Calculated properties

* GdYIr3Ga (R3m), at 4 GPa: DFT-PBEsol lattice constant a 5.469 Å, lattice constant c 11.95 Å, density 14.37 g/cm³, mean distance to the nearest neighbour 2.674 Å, shortest distance from Y to its first shell of neighbours 2.945 Å, longest distance from Y to its first shell of neighbours 3.306 Å
* ScInAl2N4 (P-4m2), +2.4% biaxial strain in the (001) plane: DFT (r2SCAN) lattice constant a 3.360 Å, lattice constant c 9.061 Å, density 4.379 g/cm³, mean distance to the nearest neighbour 1.983 Å, shortest distance from In to its first shell of neighbours 2.152 Å, longest distance from In to its first shell of neighbours 2.152 Å
* TiZn (P4/mmm): DFT (r2SCAN) lattice constant a 2.860 Å, lattice constant c 3.717 Å, density 6.185 g/cm³, mean distance to the nearest neighbour 2.747 Å
* Mg2Al2S2Se3 (P-3m1): HSE06+D3 lattice constant a 3.803 Å, lattice constant c 15.78 Å, density 3.390 g/cm³, mean distance to the nearest neighbour 2.371 Å, shortest distance from Al to its first shell of neighbours 2.158 Å, longest distance from Al to its first shell of neighbours 2.158 Å
* InAl2BP4 (P3m1): DFT (r2SCAN) lattice constant a 3.779 Å, lattice constant c 12.67 Å, density 3.217 g/cm³, mean distance to the nearest neighbour 2.252 Å
* RuAsP (Pmn2_1), +3% biaxial strain in the (001) plane: DFT (r2SCAN) lattice constant a 3.036 Å, lattice constant b 5.441 Å, lattice constant c 5.990 Å, density 6.947 g/cm³, mean distance to the nearest neighbour 2.372 Å, shortest distance from Ru to its first shell of neighbours 2.353 Å [experimental value: unstrained RuAsP (loellingite, Pnnm): density = 7.41 g/cm³ (298 K)]
* YScIn2N4 (I4/mmm), at 8 GPa: hybrid DFT (HSE06) lattice constant a 4.620 Å, lattice constant c 9.200 Å, density 7.094 g/cm³, mean distance to the nearest neighbour 2.268 Å, shortest distance from In to its first shell of neighbours 2.300 Å, longest distance from In to its first shell of neighbours 2.312 Å
* L12 CoPt3: DFT (r2SCAN) lattice constant a 3.870 Å, density 18.45 g/cm³, mean distance to the nearest neighbour 2.737 Å [experimental value: a = 3.831 Å (ordered Cu3Au type)]
* AuAg4In3 (P-6m2): DFT (r2SCAN) lattice constant a 3.073 Å, lattice constant c 19.86 Å, density 9.948 g/cm³, mean distance to the nearest neighbour 2.927 Å
* Sc2PBi (P6_3/mmc), at 0.5 GPa: DFT (r2SCAN) lattice constant a 3.914 Å, lattice constant c 13.56 Å, density 6.090 g/cm³, mean distance to the nearest neighbour 2.752 Å, shortest distance from Bi to its first shell of neighbours 2.995 Å, longest distance from Bi to its first shell of neighbours 2.995 Å
* Al4N3P (Cm): hybrid DFT (HSE06) lattice constant a 12.05 Å, lattice constant b 3.288 Å, lattice constant c 5.697 Å, density 2.993 g/cm³, mean distance to the nearest neighbour 1.955 Å, β of the conventional cell 117.3 °
* MgAl2TiO6 (R3), -2.4% uniaxial strain along [0001]: hybrid DFT (HSE06) lattice constant a 4.933 Å, lattice constant c 12.93 Å, density 4.061 g/cm³, mean distance to the nearest neighbour 1.880 Å, shortest distance from Ti to its first shell of neighbours 1.894 Å, longest distance from Ti to its first shell of neighbours 2.024 Å
* ordered In0.5Al0.5P (R3m): DFT (r2SCAN) lattice constant a 4.021 Å, lattice constant c 39.52 Å, density 3.668 g/cm³, mean distance to the nearest neighbour 2.427 Å, shortest distance from Al to its first shell of neighbours 2.356 Å, longest distance from Al to its first shell of neighbours 2.433 Å
* Pb2Sn2S3Se (Cm): DFT-PBEsol lattice constant a 13.78 Å, lattice constant b 4.153 Å, lattice constant c 7.188 Å, density 6.780 g/cm³, mean distance to the nearest neighbour 2.901 Å, β of the conventional cell 99.98 °
* Sr2Ag2PAs (P-6m2), at 4 GPa: hybrid DFT (HSE06) lattice constant a 4.423 Å, lattice constant c 8.035 Å, density 6.060 g/cm³, mean distance to the nearest neighbour 2.780 Å, shortest distance from Sr to its first shell of neighbours 3.232 Å, longest distance from Sr to its first shell of neighbours 3.267 Å
* NiAs-type MgSe, -0.75% biaxial strain in the (0001) plane: DFT (r2SCAN) lattice constant a 3.812 Å, lattice constant c 6.422 Å, density 4.244 g/cm³, mean distance to the nearest neighbour 2.724 Å, shortest distance from Mg to its first shell of neighbours 2.724 Å, longest distance from Mg to its first shell of neighbours 2.724 Å [experimental value: unstrained MgSe (rock salt, Fm-3m): density = 4.2 g/cm³]
* Al2Te2BrI (Cm): HSE06+D3 lattice constant a 15.68 Å, lattice constant b 4.111 Å, lattice constant c 7.460 Å, density 3.899 g/cm³, mean distance to the nearest neighbour 2.467 Å, β of the conventional cell 113.9 °
* MoN2 (P63/mmc), at 10 GPa: DFT (r2SCAN) lattice constant a 2.882 Å, lattice constant c 7.688 Å, density 7.446 g/cm³, mean distance to the nearest neighbour 1.605 Å, shortest distance from Mo to its first shell of neighbours 2.073 Å, longest distance from Mo to its first shell of neighbours 2.073 Å
* Al4AsSbBi2 (P2/m), at 1.5 GPa: DFT-PBEsol lattice constant a 6.754 Å, lattice constant b 3.867 Å, lattice constant c 7.233 Å, density 6.668 g/cm³, mean distance to the nearest neighbour 2.737 Å, shortest distance from Al to its first shell of neighbours 2.643 Å
* Sc6Sn2O (P-3m1): DFT (r2SCAN) lattice constant a 6.323 Å, lattice constant c 5.150 Å, density 4.872 g/cm³, mean distance to the nearest neighbour 2.427 Å
* CoPdP (P4/nmm): DFT (r2SCAN) lattice constant a 3.584 Å, lattice constant c 5.800 Å, density 8.752 g/cm³, mean distance to the nearest neighbour 2.238 Å
* In3GaP3As (Pm): hybrid DFT (HSE06) lattice constant a 5.844 Å, lattice constant b 4.123 Å, lattice constant c 8.277 Å, density 4.846 g/cm³, mean distance to the nearest neighbour 2.478 Å, β of the conventional cell 90.07 °
* BaSrIn2Al2 (P4mm): DFT (r2SCAN) lattice constant a 4.744 Å, lattice constant c 8.034 Å, density 4.670 g/cm³, mean distance to the nearest neighbour 3.086 Å, mean distance from In to its 4 nearest neighbours 2.901 Å
* Cd3Zn3S2Te4 (Cm), +0.5% biaxial strain in the (001) plane: hybrid DFT (HSE06) lattice constant a 22.67 Å, lattice constant b 4.336 Å, lattice constant c 7.065 Å, density 5.298 g/cm³, mean distance to the nearest neighbour 2.555 Å, shortest distance from S to its first shell of neighbours 2.381 Å